SiCl4 on the hydroxylated (001) facet of anatase-phase TiO2 carrying 4.7 terminal OH groups per nm², adsorbed as the whole molecule, 0.78 per square nanometre by rev-vdW-DF2//r2SCAN+rVV10 (remark: not checked against measurements; the real surface's reconstruction is left out) -> adsorption energy E_ads (negative = exothermic) -0.45 eV